{"compound": "Cu1 S2 Sc1", "space_group": "P3m1", "method": "SevenNet-0+D3(BJ) (machine-learned potential)", "lowest optical phonon at the zone centre (negative if imaginary) [cm⁻¹]": 105.0}
{"compound": "Ir1 Sn1 Te4", "space_group": "C2/m", "system": "+4.5% uniaxial strain along [001]", "method": "mBEEF", "density of states within about 0.2 eV of the Fermi level [states/eV per atom]": 0.444}
{"compound": "B2 Ga1 O6 Sr1", "space_group": "R-3", "method": "MACE-MPA-0 (machine-learned potential)", "bulk modulus [GPa]": 104}
{"compound": "Be1 Os1 Si1", "space_group": "I4mm", "method": "r²SCAN", "lattice constant a [Å]": 2.990, "lattice constant c [Å]": 7.596, "density [g/cm³]": 11.12, "mean distance to the nearest neighbour [Å]": 2.455}
{"compound": "Hg2 S3 Se3 Zn4", "space_group": "P3m1", "method": "LDA", "volume [Å³/atom]": 22.0}
{"compound": "C4 Ca1 N4 Pb1 S4", "space_group": "C2", "method": "PET-OMAD-S (machine-learned potential)", "volume [Å³/atom]": 17.6}
{"compound": "B1 C4 Cu1 N4", "space_group": "P-43m", "method": "MACE-MPA-0 (machine-learned potential)", "lowest optical phonon at the zone centre (negative if imaginary) [cm⁻¹]": 106.0}
{"compound": "Fr1 O2 Sc1", "space_group": "I-42d", "method": "r²SCAN", "mean electron effective mass [m_e]": 0.33}
{"compound": "Pb6 S5", "space_group": "C2/m", "system": "-1% biaxial strain in the (001) plane", "method": "PBEsol", "density of states within about 0.4 eV of the Fermi level [states/eV per atom]": 0.210, "energy relative to the unstrained cell [meV/atom]": 0.680, "mean in-plane stress, positive in tension [GPa]": -0.408}
{"compound": "P1 Rb3", "space_group": "P63/mmc", "method": "r²SCAN", "formation energy [eV/atom]": -0.28}
{"compound": "In2 S1 Se2", "space_group": "I41md", "method": "PBEsol", "elastic Debye temperature [K]": 141.4}
{"compound": "Mo1 N4 Nb3 Ti4", "space_group": "I4mm", "method": "r²SCAN", "density [g/cm³]": 6.861, "mean distance to the nearest neighbour [Å]": 2.035, "lattice constant a [Å]": 4.416, "lattice constant c [Å]": 15.44, "mean distance from Mo to its nearest neighbour [Å]": 2.050, "mean distance from Nb to its nearest neighbour [Å]": 2.087}
{"compound": "Mo3 N4 Ta1", "space_group": "P-3m1", "method": "r²SCAN", "density of states within about 0.2 eV of the Fermi level [states/eV per atom]": 0.347}
{"compound": "ordered Sn0.125Si0.875", "space_group": "Cm", "system": "-0.8% biaxial strain in the (001) plane", "method": "r²SCAN", "calculated band gap [eV]": 0.37}
{"compound": "Al1 O6 Pb2 Ta1", "space_group": "Fm-3m", "system": "at 4.5 GPa", "method": "HSE06", "volume [Å³/atom]": 11.8}
{"compound": "ordered Sn0.125Ge0.75Si0.125", "space_group": "I-4", "system": "+2% biaxial strain in the (001) plane", "method": "PBEsol", "calculated band gap [eV]": 0.00}
{"compound": "CoSnCl5F", "space_group": "P1", "method": "HSE06", "net magnetic moment [μB/atom]": 0.38}
{"compound": "Ba1 Ir1 O6 Rh1", "space_group": "P312", "system": "-0.5% uniaxial strain along [0001]", "method": "PBEsol+DMFT", "calculated band gap [eV]": 0.00}
{"compound": "Ta3Nb2", "space_group": "I4/mmm", "method": "PBEsol", "formation energy [eV/atom]": 0.00}
{"compound": "O3 Sn1 Sr1", "space_group": "Imma", "system": "+6.75% shear strain between [001] and [100]", "method": "r²SCAN", "static dielectric constant": 17.0, "lab value": "unstrained O3 Sn1 Sr1 (Pnma): static permittivity = 12 (ceramic)"}
{"compound": "Al3NbO7", "space_group": "Cmcm", "method": "HSE06", "calculated smallest direct gap [eV]": 2.656, "shear modulus (Hill average) [GPa]": 58.79, "Young's modulus (Hill average) [GPa]": 148.9, "Poisson's ratio (Hill average)": 0.267, "longitudinal speed of sound in a polycrystal [km/s]": 7.291, "transverse speed of sound in a polycrystal [km/s]": 4.112}
{"compound": "Al2 As1 In2 Sb3", "space_group": "P3m1", "method": "PBEsol", "elastic constant C44 [GPa]": 19.88, "Poisson's ratio (Hill average)": 0.293, "Vickers hardness (empirical estimate) [GPa]": 3.676, "longitudinal speed of sound in a polycrystal [km/s]": 4.085, "transverse speed of sound in a polycrystal [km/s]": 2.211, "elastic Debye temperature [K]": 236.0}
{"compound": "ordered Zr0.5Ti0.5B2", "space_group": "P6/mmm", "system": "1 + 1 superlattice", "method": "r2SCAN+SOC", "volume [Å³/atom]": 9.4}
{"compound": "Ir2CdAl", "space_group": "P4/mmm", "method": "PBEsol", "remark": "without LO-TO splitting", "highest zone-center phonon frequency [cm-1]": 348}
{"compound": "Pb2GeSiTe8", "space_group": "C2/m", "method": "r²SCAN", "remark": "without LO-TO splitting", "highest zone-center phonon frequency [cm-1]": 219}
{"compound": "Zr2PbGeS6Se2", "space_group": "Cm", "method": "r2SCAN+D3(BJ)", "lowest optical phonon at the zone centre (negative if imaginary) [cm⁻¹]": 31.00}
{"compound": "Fe2 Nb3 Pd1", "space_group": "P4/mmm", "method": "HSEsol", "calculated band gap [eV]": 0.00}
{"compound": "C1 O3 Sr1", "space_group": "R3m", "method": "BEEF-vdW", "elastic Debye temperature [K]": 383.1}
{"compound": "InGa4P4Sb", "space_group": "R3m", "system": "+4.5% shear strain between [11-20] and [1-100]", "method": "r²SCAN", "calculated band gap [eV]": 0.00}
{"compound": "BaPt4Mg", "space_group": "F-43m", "method": "r²SCAN", "density of states within about 0.2 eV of the Fermi level [states/eV per atom]": 0.807}
{"compound": "IrNiSi4", "space_group": "R-3m", "method": "PBEsol", "formation energy [eV/atom]": -0.50}
{"compound": "ordered FeSi0.5Ge0.5", "space_group": "P4/mmm", "method": "r²SCAN", "bulk modulus [GPa]": 238}